{"compound": "WMoO4", "system": "ruthenium-for-molybdenum substitution in a sheet, 1 in 6", "method": "r²SCAN", "IP [eV]": 6.47}
{"compound": "zinc telluride", "space_group": "F-43m, no. 216", "system": "(110) surface, 10.7 Å film", "method": "bond-order (force field)", "specific surface energy [J/m2]": 0.74, "expt.": "surface energy = 0.56 J/m² ((110) face, fracture energy, fracture experiments)"}
{"compound": "Al4GeO8", "space_group": "C2/m, no. 12", "system": "(001) surface, 7.6 Å film", "method": "HSE06@PBE", "E_vac − E_CBM [eV]": 4.18}
{"compound": "zinc bromide", "system": "2D sheet", "method": "HSE", "E_vac − E_CBM [eV]": 3.15}